DFT results

r²SCAN+rVV10 run on O2 adsorbed on hydroxylated anatase TiO2(001), with 4.7 terminal OH per nm², coverage 0.78 per nm², intact (remark: the real surface's reconstruction is left out) finished: shortest nonbonded distance from adsorbate O to surface Ti = 3.39 Å, largest change in O-O bond length on adsorption = 0.000 Å
r²SCAN run on P21/c HfO₂ with 3.12% of the cations replaced by Mg, charge-balanced by O vacancies at 1.56% site concentration, epitaxial constraint: polar phase (001), biaxial strain -3%, orientation of lowest energy for this phase, 1 SQS, Hf₃₁MgO₆₃ (remark: not checked against measurements) finished: mean static permittivity (at fixed strain) = 16.3, static permittivity normal to the film (at fixed strain, with its long axis along the film's normal and its twofold axis in the film's plane) = 14.4, mean optical permittivity = 4.53, lowest principal static permittivity (at fixed strain) = 13.9, middle principal static permittivity (at fixed strain) = 17.1, highest principal static permittivity (at fixed strain) = 18.0
r²SCAN on r²SCAN+rVV10 geometries run on clean C54-TiSi₂(001), intact adsorbed NMe3, at a coverage of 0.64/nm² (remark: the thin slab distorts; the surface is metastable, as it has a lower form) finished: work function with the adsorbate = 3.22 eV
transition-state theory on rev-vdW-DF2//r²SCAN+rVV10 run on Si(110) surface with each topmost Si atom bonded to one F atom, etch step (*Si)SiF3 → *SiF + SiF2(g) (SiF2 leaving; once the site has reacted with 2 F2), 1.25 nm² surface cell (remark: r2SCAN+rVV10 missed its lab check on barriers) finished: log10 of the rate constant of crossing the barrier in s⁻¹ (25 °C) = -9.0, log10 of the rate constant of crossing the barrier in s⁻¹ (250 °C) = 0.4, log10 of the rate constant of crossing the barrier in s⁻¹ (600 °C) = 5.5